LDA predicts that an atomically thin sheet of SnS₂ (parallel bilayer, S-on-S stacking) has an electron affinity χ of 5.48 eV. PBEsol+D3 predicts that a sheet of InS (two layers, parallel, S over a hollow) has an electron affinity χ of 4.98 eV. vdW-DF-cx predicts that an atomically thin sheet of WSSe (bilayer, one layer rotated by 180°, S at the hollow site) (remark: doubtful) has an electron affinity χ of 3.40 eV. PBEsol0 gives an atomically thin sheet of WS₂ (bilayer, one layer rotated by 180°, S directly above S) an electron affinity χ of 3.41 eV. HSE06@PBE gives a sheet of SnBiSbTe4 (two layers, turned 180°, Te over Sb) an electron affinity χ of 4.15 eV. PBE+D3 predicts that an atomically thin sheet of SbBiSeTe₂ has an electron affinity χ of 4.52 eV. r²SCAN gives an atomically thin sheet of WTe₂ (parallel bilayer, Te-on-Te stacking) an electron affinity χ of 3.61 eV. r2SCAN+D3(BJ) predicts that an atomically thin sheet of ordered In₀.₅Ga₀.₅S (parallel bilayer, S-on-S stacking) (remark: doubtful) has an electron affinity χ of 4.79 eV. PBE+D4 predicts that a sheet of InGaTe2 (two layers, turned 180°, Te over Ga) (remark: doubtful) has an electron affinity χ of 4.07 eV. PBE+D3(BJ) gives an atomically thin sheet of WSeTe (bilayer, 0° twist, Te atop Se) (remark: doubtful) an electron affinity χ of 4.41 eV. LDA predicts that an atomically thin sheet of HfSe₂ has an electron affinity χ of 5.25 eV. r²SCAN predicts that an atomically thin sheet of WSe₂ (bilayer, one layer rotated by 180°, Se directly above Se) has an electron affinity χ of 3.64 eV. PBE+D3(BJ) gives an atomically thin sheet of SiSSe (remark: doubtful) an electron affinity χ of 5.23 eV. PBE+D3(BJ) gives an atomically thin sheet of InTe (2L, θ = 0°, Te-over-hollow registry) an electron affinity χ of 4.02 eV. HSEsol gives an atomically thin sheet of SnZnTe₂ (bilayer, one layer rotated by 180°, Te at the hollow site) (remark: doubtful) an electron affinity χ of 5.41 eV. LDA gives an atomically thin sheet of MoS₂ (two monolayers stacked with a 180° twist, sulfur above molybdenum) an electron affinity χ of 4.50 eV.